Simulation summary

At the rVV10 level, an As substitutional on Te (As_Te) (site 2 of 2) in WMo2Se2Te4 in P-6m2 (1 of 16 replaced) shows a substitution energy E_sub of 0.65 eV.
According to DFT (r2SCAN), a Zn substitutional on In (Zn_In) (5-fold site) in BaIrPdIn2 in Cmme (1 of 12 replaced) has a substitution energy E_sub of 0.17 eV.
According to DFT (r2SCAN), a S substitutional on C (S_C) in UB2C in R-3m (1 of 6 replaced) (remark: doubtful: it includes the strain energy of another functional's geometry) has a substitution energy E_sub of 1.54 eV.
At the hybrid DFT (HSE06) level, an Ag substitutional on Cu (Ag_Cu) in stannite Cu2HgSnSe4 (1 of 8 replaced) (remark: doubtful: it includes the strain energy of another functional's geometry) shows a substitution energy E_sub of 0.29 eV.
According to DFT (r2SCAN), W substituting for V in Ti3VC2 in P63/mmc (1 in 8) (remark: doubtful) has a substitution energy E_sub of -1.45 eV.
According to hybrid DFT (HSE06), a P substitutional on O (P_O) (next to 1 Cd and 3 Zn) in Mg2CdZnO4 in P3m1 (1 of 16 replaced) (remark: doubtful: it includes the strain energy of another functional's geometry) has a substitution energy E_sub of 4.58 eV.
According to DFT (r2SCAN), a Te substitutional on As (Te_As) (site 2 of 5) in In2Ga2BAs5 in Cm (1 of 15 replaced) has a substitution energy E_sub of 1.01 eV.
At the r2SCAN+rVV10 level, a Zn substitutional on Cu (Zn_Cu) (9-fold site) in Sc3Cu4Sn2 in P31m (1 of 12 replaced) shows a substitution energy E_sub of -0.40 eV.
At the DFT (PBEsol) level, Cd substituting for Zn in ZnMn2Te4 in I41/amd (1 in 4) shows a substitution energy E_sub of 0.20 eV.
According to DFT (r2SCAN), a Hf substitutional on Nb (Hf_Nb) in Nb8Fe2PdSb4 in C2 (1 of 16 replaced) has a substitution energy E_sub of -0.39 eV.
According to DFT (r2SCAN), an Al substitutional on Ga (Al_Ga) in TiPt2Ga in Pmmn (1 of 8 replaced) has a substitution energy E_sub of -0.65 eV.
At the DFT (r2SCAN) level, an As substitutional on P (As_P) (9-fold site) in MgCo6P4 in P-6m2 (1 of 12 replaced) shows a substitution energy E_sub of 1.46 eV.
According to DFT (PBEsol), an Au substitutional on Ag (Au_Ag) (site 2 of 2) in Ag3PSe4 in Pmn2_1 (1 of 12 replaced) has a substitution energy E_sub of 0.31 eV.
According to DFT (PBEsol), a N substitutional on S (N_S) in Pb2SSe in P4mm (1 of 8 replaced) (remark: doubtful) has a substitution energy E_sub of 3.27 eV.
According to DFT (r2SCAN), a Si substitutional on Ge (Si_Ge) in Hf3Ge in P1 (1 of 8 replaced) has a substitution energy E_sub of -0.10 eV.
At the mBEEF level, Cd substituting for Al (next to 3 As and 1 P) in Al2BPAs2 in P3m1 (1 in 8) (remark: doubtful: it includes the strain energy of another functional's geometry) shows a substitution energy E_sub of 2.02 eV.